Calculated properties

Compound & Space group & System & Functional & Remark & Result \\
\hline
porous OSG (SiCOH) network of composition Si$_{27}$C$_{18}$O$_{45}$H$_{54}$ with three Si atoms for every two methyl groups & - & reaction Si-CH3 + HCl → Si-Cl + CH4 of one molecule with one Si-CH3 bond, at one 1.84 Å bond picked for a low transition state, with the attacked Si bonded to O at 1.61, O at 1.63, O at 1.63 and C at 1.84 Å, and the leaving C to 3 H and 1 Si at angles of 111°, 111° and 112° to the bond & rev-vdW-DF2 on r2SCAN+rVV10 geometries & barely checked against measurements; the glass is a bond-switching model; probably about 0.2 eV too low, to judge by coupled cluster on molecules & transition state energy E$_{TS}$ (referenced to the free gas and pristine glass) 1.43 eV; activation energy relative to the molecule's lowest-energy state next to the bond 1.86 eV \\
hydroxylated ($\bar{1}$11) surface of monoclinic ZrO$_2$, with 4.5 bridging OH groups per nm² & - & reaction O-H* + Ru(tmm)(CO)3 → O-Ru(CO)3(tmm·H)* (Ru(tmm)(CO)3 = tricarbonyl(trimethylenemethane)ruthenium) at a full inhibitor layer of (dimethylamino)trimethylsilane (bound by SiMe3(NMe2) + H* → SiC3H9* + C2H7N; 3.0 per nm²), less one molecule per cell,, surface cell area 1.33 nm² & r2SCAN+rVV10 & - & transition-state Bader charge of the reacting O atom -1.17 e; transition-state Bader charge of the reacting H atom 0.42 e; transition-state Bader charge of the reacting Ru atom 1.09 e; transition-state Bader charge of the reacting C atom -0.24 e \\
amorphous In-Ga-Zn oxide (In:Ga:Zn = 5:1:6) & - & O atom (bonded to 3 Zn; 2.78 Å from the defect) at an O vacancy (charge 0; the missing O was bonded to 2 In and 2 Zn; nearest metals In at 1.6 Å, Zn at 1.8 Å, Zn at 2.1 Å, In at 2.3 Å and Ga at 3.7 Å) & r2SCAN & such values missed their lab check; a learned potential made the glass; the sign means little, as η is near 1 & C_Q(¹⁷O) -2.93 MHz; electric-field-gradient (EFG) asymmetry η 0.93 \\
lone antimony atom on a free-standing one-layer 1H-WS$_2$ membrane with a small pore of two neighbouring missing S columns & - & - & rev-vdW-DF2 on r2SCAN+rVV10 geometries & not checked against measurements & trans-sheet penetration energy barrier measured from the as-landed position 3.92 eV \\
bare TiN(100) & - & reaction Hf(NMe2)4 → C8H23HfN4* + H* (by C-H scission, on the surface's metal atoms; Hf(NMe2)4 = tetrakis(dimethylamido)hafnium) at a full inhibitor layer of 3-hexyne (bound by hexyne → C6H9* + ½ H2; 2.8 per nm²), 1.78 nm² cell & r2SCAN+rVV10 & not checked against measurements; from a constrained structure, not a true saddle; its electronic state is in doubt & activation barrier relative to the adsorbed state 1.69 eV \\
ScRu$_3$C & Pm$\bar{3}$m, No. 221 & - & r2SCAN+SOC & not checked against measurements & ρ₀λ figure of merit in the constant-mean-free-path approximation 13.1 ×10⁻¹⁶ Ω m² \\
amorphous InGaZnO$_4$ generated with a cooling rate of 3 K/ps & - & O atom (bonded to 1 In and 2 Ga; 2.92 Å from the defect) at an O vacancy holding two H (charge 0; as two H on metals; the missing O was bonded to 2 In and 1 Ga; nearest metals Ga at 1.9 Å, In at 2.0 Å, In at 2.5 Å, Zn at 3.1 Å and Ga at 3.4 Å) & r2SCAN & not checked against measurements; a learned potential made the glass; with the core hole its sign may differ & O 1s XPS binding energy shift (initial-state approximation) referenced to the mean of all O sites in the defect-free film 0.16 eV; initial-state chemical shift of the O 1s XPS binding energy from the same atom's defect-free value 0.04 eV \\
Ga & Cmcm, No. 63 & single-crystalline, (101) top surface, in-plane current with I ⟂ [10$\bar{1}$], specularity parameter p = 0 at all surfaces & r2SCAN + a Boltzmann size-effect model & the lattice has imaginary phonons at 295 K in one or more functionals & thin-film resistivity at 295 K and 5 nm thickness 19.1 micro-ohm cm; thin-film resistivity at 295 K and 10 nm thickness 14.6 micro-ohm cm; thin-film resistivity at 295 K and 20 nm thickness 12.2 micro-ohm cm \\
regular Hf-O bond near the interface of amorphous HfO2 on monolayer WSe2 & - & 2.4 Å into the amorphous HfO2 from interface 1, total charge 0, reaction: Hf-O + H2O → Hf-OH + H-O & RPBE & one path at one site in one model; the end is hardly a minimum; the products have a lower arrangement; not checked against measurements & formation energy of the final state from the neutral site and gas-phase H$_2$O 1.14 eV \\
bare CoSi2(111), ending in a Si-Co-Si trilayer & - & surface Co atom (bonded to 7 Si, and to Zr of the adsorbate; 0.6 Å below the adsorbate-free surface's top heavy atom; one of 3 alike) beside reacted ZrCl4 (split into Cl3Zr (on Co and Si) and Cl (on Co and Si)), coverage 0.91 per nm² & r2SCAN on r2SCAN+rVV10 geometries & other products may be lower & ground-state QTAIM charge of Co -1.09 e; Bader charge of Co with the core hole (hole charge included) -0.80 e; range of initial-state Co 2p3/2 core-level shifts among like atoms (max − min) 0.07 eV \\
otherwise H-covered 4H-SiC(11-20) & - & reaction SiH3* → SiH3(g) (desorption of a radical) at a surface Si atom, a neighbouring C bears H, 1.07 nm² cell & ωB97M-V//r2SCAN+rVV10 & not checked against measurements & ΔE$_{des}$ 3.44 eV \\
a-In–Ga–Zn–O with cation ratio In:Ga:Zn = 3:1:1 & - & Ga atom (bonded to 4 O; 3.81 Å from the defect) at interstitial H (charge -1; as a hydroxyl; nearest metals Zn at 2.3 Å, Zn at 2.5 Å, In at 2.5 Å, In at 2.8 Å and Ga at 3.0 Å) & r2SCAN & such values missed their lab check; a learned potential made the glass; metals trap two of the electrons, and in HSE06 such forms are almost never as stable as charge +1; includes a lasting rearrangement of the glass & ⁷¹Ga quadrupole coupling C_Q (eQV_zz/h) -9.9 MHz; electric-field-gradient (EFG) asymmetry η 0.51 \\
zinc blende SiGe & - & Cd$_{\mathrm{Si}}$ center, an ordered alloy, charge -2, atom: Ge with 3 Si at 2.36 to 2.37 Å and 1 Cd at 2.51 Å, 2.5 Å from the defect & PBEsol ΔSCF on r2SCAN geometries & such values missed their lab check; one k-point can split like atoms by about 0.3 eV & ΔE$_B$(Ge 2p) relative to the perfect crystal -1.09 eV \\
cleavage of the Si-N bond in Si(NHSiH$_3$)$_2$F-NHSiH$_3$ (a Si3N4 model cluster) by aqueous F⁻ & - & microsolvated by 3 extra waters, 1 mol/L etchant, associative route & ωB97M-V/C-PCM//B3LYP-D4 & this method missed its lab check; ωB97M-V's Si-N barriers are far below those from measured etch rates & Gibbs free energy barrier at 25 °C (largest rise from the reactants or any preceding minimum) 77.1 kJ/mol; log10 of the per-bond transition state theory rate in s⁻¹ at 25 °C in 1 M etchant -0.7 \\
the gas-phase reaction Al(N(CH3)2)2(hfac) → Al(N(CH3)2)(hfac) + N(CH3)2 & - & hfac: hexafluoroacetylacetonate & optB88-vdW//PBE0-D3(BJ) & not checked against measurements & molar reaction enthalpy at 298 K 287.8 kJ/mol \\
methylated a-SiO$_2$ (SiOCH model) with 2.8 Si-CH$_3$ and 1.4 OH per nm² & - & bis(ethylcyclopentadienyl)ruthenium adsorbed on a full inhibitor layer of HCOOH (bound by HCOOH + OH* → CHO2* + H2O; 1.4 per nm²), less one molecule per cell,, cell footprint 1.45 nm², gas pressure set to 10 Pa & transition-state theory on rev-vdW-DF2//r2SCAN+rVV10 & not checked against measurements; one patch of a glass that a learned potential made; the slab may have a lower form; with estimated vibrations & log10 of the equilibrium fractional coverage by the intact molecule at 250 °C, ignoring reactions -9.5 \\
diamond cubic Si & Fd$\bar{3}$m, No. 227 & N$_{\mathrm{i}}$-C$_{\mathrm{Si}}$ complex, charge 0, spin 1/2, about C1 symmetry, nucleus: Si with 4 Si at 2.36 to 2.45 Å, 3.37 Å from the atom with the most spin & r2SCAN on HSE06 geometries & - & net spin within the atom's Voronoi cell 0.038 electrons \\
YSi & Cmcm & interstitial O & r2SCAN & - & relaxation volume in a 192-site supercell 6.6 Å^3; distance from the point-defect atom to the closest yttrium atom 2.23 Å; net atomic charge of the O defect atom from Bader analysis -1.42 e \\
Zr$_3$Cu$_2$Zn & Fd$\bar{3}$m, No. 227 & r2SCAN lattice parameters and atomic positions & LAK + Boltzmann transport with a constant mean free path & the same calculation in r2SCAN missed its lab check & apparent Hall density at T = 295 K based on the magnitude of the average R$_H$ 5.27 ×10²² cm⁻³; ratio of Hall mobility to mean free path (in nm) at 295 K 0.650 cm² V⁻¹ s⁻¹ \\
single gas-phase pair of neutral Co and Te atoms & - & lowest-energy state found, with respect to the isolated atoms & scalar-relativistic PBE0 & not checked against measurements & interaction energy at a separation of 0.3 Å 8714.8 eV; interaction energy at a separation of 0.35 Å 5877.8 eV; interaction energy at a separation of 0.4 Å 4109.6 eV; interaction energy at a separation of 0.45 Å 2955.4 eV; interaction energy at a separation of 0.5 Å 2115.2 eV; interaction energy at a separation of 0.6 Å 1129.6 eV \\
RuAl & Pm-3m & (4 4 -1) surface, unreconstructed, vicinal to (110), second lowest-energy edge termination in PBEsol at midway chemical potentials, whose least coordinated atom is Ru with 7 neighbours, with 0.5 fewer Al atoms per period than the crystal and its terraces would have & LDA on rescaled PBEsol geometries & not checked against measurements & vacuum work function 5.00 eV \\
LuPd$_2$Si$_2$ & I4/mmm, No. 139 & r2SCAN lattice parameters and atomic positions & PBEsol & - & (ρ₀λ)_a, constant mean free path 14.2 ×10⁻¹⁶ Ω m²; ρλ along the c axis at constant λ 7.46 ×10⁻¹⁶ Ω m²; resistivity-mean free path product ρλ in the constant-λ approximation (from the orientationally averaged conductivity) 10.9 ×10⁻¹⁶ Ω m² \\
N vacancy near the heterointerface of Al$_{0.5}$Ga$_{0.5}$N grown pseudomorphically on GaN(0001) & - & 1.0 Å into the Al$_{0.5}$Ga$_{0.5}$N from interface 1, the Ga-face (0001) of GaN against Al$_{0.5}$Ga$_{0.5}$N, site bonded to 1 Al + 3 Ga & TASK & one site in one model; one charge is only metastable; the same calculation in HSE06 missed its lab check & defect transition level (+3/+1) above E$_V$ of GaN -0.05 eV; defect transition level (+2/+1) above E$_V$ of GaN -0.13 eV \\
baddeleyite-type HfO$_2$ & - & Ir$_{\mathrm{Hf}}$ center, spin magnetic moments of 1 and 0 μB in charge states -2 and -3, respectively & r2SCAN & one charge is never the lowest (negative U); the host also self-traps holes; from an extrapolated curve; such barriers missed their lab check, and real ones can be far lower & classical activation energy for hole capture at charge -3, from the CC diagram 2.11 eV \\